{"formula": "gaseous Mn(C11H25NPTe)2 (C11H25NPTe has SMILES CC(C)[N-]P(=[Te])(C(C)(C)C)C(C)(C)C)", "case": "from the crystal, s.g. P21/c, 4 f.u./primitive cell", "xc": "rev-vdW-DF2", "remark": "the crystal's bond lengths may be wrong, to judge by measurements", "dipole moment μ [D]": 3.45, "average Mn-Te bond distance [Å]": 2.794, "average Mn-N bond distance [Å]": 2.042, "average Mn-P bond distance [Å]": 2.936}